Calculated properties

formula, symmetry, case, theory, result
ordered RuGe0.2Si0.8(110) slab, "P4/mmm, no. 123", 6.2 Å thick layer, AM05, density of states N(E) averaged over approximately EF ± 0.2 eV 0.545 states/eV per atom
VPt4(110) slab, "I4/m, no. 87", 4.3 Å thick layer, r²SCAN+SOC, density of states N(E) averaged over approximately EF ± 0.2 eV 1.421 states/eV per atom
TaCo2Ni, -, "thin film exposing the (100) face, approximately 9 Å thick", HSE06, density of states N(E) averaged over approximately EF ± 0.2 eV 0.279 states/eV per atom; spin polarization around the Fermi energy -6.76 %; maximum atom-resolved spin moment 1.990 Bohr magnetons
YZr2Ga, Cmcm, "(110) surface, 12.5 Å film", LDA, density of states N(E) averaged over approximately EF ± 0.2 eV 1.204 states/eV per atom
Sr3Mg2Au3Sn(010) slab, "Amm2, no. 38", 20.2 Å thick layer, N12, density of states N(E) averaged over approximately EF ± 0.2 eV 0.605 states/eV per atom
VRh, P2/m, -, r²SCAN, density of states N(E) averaged over approximately EF ± 0.2 eV 0.705 states/eV per atom
Fe13Si2(100) slab, "C2/m, no. 12", 11.3 Å thick layer, HSE06, density of states N(E) averaged over approximately EF ± 0.2 eV 0.286 states/eV per atom; spin polarization around the Fermi energy -32.81 %; maximum atom-resolved spin moment 3.106 Bohr magnetons
La5Ir2Zn5(100) slab, "C2/m, no. 12", 5.7 Å thick layer, PBEsol, density of states N(E) averaged over approximately EF ± 0.2 eV 0.785 states/eV per atom